Task: estimate the r2SCAN+rVV10 result for SrCa₂PuTe₄ (P2/m, monoclinic).
Answer: E_f -1.80 eV/atom

Q: What does r2SCAN give for Y3PdAu2In3 (P-62m)?
A: The imaginary part of the dielectric constant due to interband transitions at 3 eV is 17 and the imaginary part of the dielectric constant due to interband transitions at 5 eV is 6.4.

Q: What does r2SCAN+rVV10 give for Nb₂TeSe₈ (I422, tetragonal)?
A: The shortest Se–Se bond length is 2.43 Å, the distance between the nearest niobium and selenium atoms is 2.61 Å and the shortest Te–Te bond length is 2.72 Å.

Q: What does r2SCAN+rVV10 give for La₈As₄P₃S (R3̄m, rhombohedral)?
A: The electron occupation of the 5d subshell per lanthanum atom is 1.9, the electron occupation of the 4f subshell per lanthanum atom is 0.2, the occupied La 4f band center relative to the Fermi level is -1.88 eV, the electron occupation of the 4s subshell per arsenic atom is 1.5, the occupied As 4s band center relative to the Fermi level is -10.12 eV and the electron occupation of the 4p subshell per arsenic atom is 3.8.

Q: What does r2SCAN give for Sr₂Pd₄Al₃ (Cmce, orthorhombic)?
A: The Sr-4d N(EF) per eV per Sr atom is 0.39, the Pd-4d N(EF) per eV per Pd atom is 0.18 and the Al-3p N(EF) per eV per Al atom is 0.51.

Task: estimate the r2SCAN+rVV10 result for SrSiAs₂ (C2/c, monoclinic).
Answer: average Sr Bader charge 1.46 e, average Si Bader charge 1.34 e and average As Bader charge -1.40 e

Task: estimate the r2SCAN shifted to the HSE06 gap + SOC result for AgBi₃O₂(PO₄)₂ (P1, triclinic).
Answer: index of refraction at 589 nm almost perpendicular to the ab-plane 2.08, index of refraction at 47° to the b-axis for a wavelength of 589 nm 2.13 and index of refraction at 38° to the a-axis for a wavelength of 589 nm 2.17

Task: estimate the r2SCAN result for Cu₃MnTe₂S₂ (Cmm2, orthorhombic).
Answer: bulk modulus 36 GPa